DFT results

harmonic transition-state theory on optB88-vdW//rev-vdW-DF2 gives the elementary step BH3(ad) → BH2(ad) + H(ad) on acac-modified Ru(10-15) (ligand density 1.8 nm⁻²) (1.69 nm² cell, acac: acetylacetonate) (remark: the same calculation in rev-vdW-DF2 missed its lab check on clean surfaces' barriers; the barrier may be too high, as the path starts above the reactants' lowest state) a log10 of the forward rate coefficient in s⁻¹ at 200 °C of 9.0, a log10 of the forward rate coefficient in s⁻¹ at 300 °C of 9.8, a log10 of the forward rate coefficient in s⁻¹ at 400 °C of 10.3 and a common logarithm of the rate constant of the back reaction in s⁻¹ per site, at 300 °C and unit coverages of 4.6.